First-principles data

r2SCAN+rVV10 gives TlHg3O2F3 in Cm a volume per atom of 16.4 Å³/atom.

r2SCAN meta-GGA predicts that tetragonal Na4SrSI4 in #129 has a density of 3.73 g/cc, an E_hull (compound itself excluded from the hull) of 27 meV/atom and a cohesion energy of 3.06 eV atom⁻¹.

r2SCAN+rVV10 predicts that tetragonal AgZnNbSe4 in #111 has a calculated energy band gap of 0.00 eV.

r2SCAN meta-GGA predicts that tetragonal CoTeO2F2 in #109 has a density of 5.32 g/cc, an E_hull (compound itself excluded from the hull) of 98 meV/atom and a cohesion energy of 3.97 eV atom⁻¹.